DFT results

Within MACE-MPA-0 (machine-learned potential), trigonal Ta₂TiSiC₄ (space group P3m1) (P3m1 order with 30% unlike pairs) is found to have a ΔH_f of -0.09 eV/atom.
Within DFT (r2SCAN), trigonal Mg₆Ni₂Ag (space group P3̄m1) (on the lattice of Mg6Ir2Ag) is found to have a mean NN distance of 2.679 Å and an average Ni-site bond length (14 nearest neighbors) of 2.982 Å.
tetragonal CS₂ (carbon disulfide) (space group P4₂/mnm) (at 6 GPa) was studied in r²SCAN+D3(BJ), where its lowest zone-center optical phonon frequency (negative if imaginary) equals 100.4 cm-1.
Within DFT (r2SCAN), tetragonal Mn₂Fe₃Ni₅ (space group P4/mmm) (remark: doubtful: it relaxed to a cell whose proportions differ from the given one's by over 8%) is found to have a near-Fermi-level density of states (DOS, window half-width ≈ 0.2 eV) of 0.652 states/eV per atom, an electron spin polarization in an energy window around E_F of -59.63 %, an isotropic shear modulus μ (Hill approximation) of 70.53 GPa, an isotropic Young's modulus in the Voigt–Reuss–Hill (VRH) scheme of 186.3 GPa, a stiffness matrix element C11 of 251.1 GPa and a stiffness matrix element C12 of 94.89 GPa.
Within DFT (r2SCAN), Sb2B2PAs3 (space group Cm) is found to have an average Sb-site bond length (4 nearest neighbors) of 2.952 Å.
Within DFT (r2SCAN), monoclinic NiPtGe₂ (space group P2₁/m) is found to have a density of 11.35 g/cm^3, a mean NN distance of 2.455 Å, an a-axis lattice constant of 4.943 Å, a b lattice parameter of 3.451 Å, a cell parameter along the c axis of 6.846 Å and an angle β between the conventional lattice vectors a and c of 90.31 °.
Within hybrid DFT (HSE06), tetragonal SrMg₂Hg₂ (space group I4/mmm) (+2.4% biaxial strain in the (100) plane, other dimensions held) is found to have a computed electronic band gap of 0.00 eV.
monoclinic C₁₆H₆Cl₂N₄ (space group P2₁/c) (at 1.5 GPa) was studied in DSH, where its computed smallest direct gap equals 3.219 eV.